Zr2IrP (P21/m); r2SCAN+rVV10 (remark: doubtful: it includes the strain energy of another functional's geometry); enthalpy of formation -1.22 eV per atom
Sc$_2$Mn$_2$PbSi (scandium manganese lead silicide) (Imma); DFT (PBEsol); volume 17.6 Å³ per atom
intermetallic Ca$_6$GaAu$_7$ (P1), middle pair; MACE-MPA-0 (machine-learned potential) (remark: doubtful: the cells may differ in a second way, such as a distortion that only some of them made, so their differences needn't come from the stated change); pair interaction energy (negative = attractive) -0.226 eV
intermetallic TiV$_4$Mo (Cmmm); HISS; calculated VBM–CBM gap 0.00 eV